| formula | space group | functional | result |
|---|---|---|---|
| tetragonal Fe$_3$Si | I4/mmm, No. 139 | r2SCAN meta-GGA | width of the energy range where the principal components of Re ε differ in sign 0.00 eV; interband ε$_2$ averaged over 800–2500 nm 49 |
| C13H12O2 | P-1 | r2SCAN+rVV10 | 45 component of the elastic stiffness tensor in Voigt notation 0.7 GPa; 46 component of the elastic stiffness tensor in Voigt notation -1.7 GPa; 56 component of the elastic stiffness tensor in Voigt notation -0.4 GPa |